We ran r2SCAN on tetragonal RuO<sub>2</sub> (ruthenium dioxide) [#136] (rutile structure, uniaxial tensile stress along [100]) (remark: run without spin, though a magnetic state lies lower at the highest stress) and found that its interatomic distance of the most elongated Ru-O neighbor pair at 12.5% strain in tension is 1.982 Å and its interatomic distance of the most elongated Ru-O neighbor pair at 15% strain in tension is 1.998 Å.